First-principles data

free-standing (101) slab of polar orthorhombic (Pca21) HfO2 with 8 cation layers, polar axis c, with 3 NH3 taken up on each face per 36 Å² cell / r2SCAN+rVV10 (remark: not checked against measurements; it may have no barrier to the lower form; only metastable) / average Bader charge on the cations of cation plane 1, counting from the surface with positive polarization charge: 2.61 e / average Bader charge on the cations of cation plane 2, counting from the surface with positive polarization charge: 2.66 e / average Bader charge on the cations of cation plane 3, counting from the surface with positive polarization charge: 2.66 e / average Bader charge on the cations of cation plane 4, counting from the surface with positive polarization charge: 2.66 e / average Bader charge on the cations of cation plane 5, counting from the surface with positive polarization charge: 2.66 e / average Bader charge on the cations of cation plane 6, counting from the surface with positive polarization charge: 2.66 e
a free-standing (112) film of 8 cation layers cut from tetragonal (P42/nmc) ZrO2, indexed on a 3.6 × 3.6 × 5.2 Å cell, with 5 H2O taken up on each face per 37 Å² cell / r2SCAN+rVV10 (remark: not checked against measurements; it may have no barrier to the lower form; only metastable) / average Bader charge on the cations of cation plane 1, counting inwards from the surface (mean of the two sides): 2.71 e / average Bader charge on the cations of cation plane 2, counting inwards from the surface (mean of the two sides): 2.68 e / average Bader charge on the cations of cation plane 3, counting inwards from the surface (mean of the two sides): 2.68 e / average Bader charge on the cations of cation plane 4, counting inwards from the surface (mean of the two sides): 2.68 e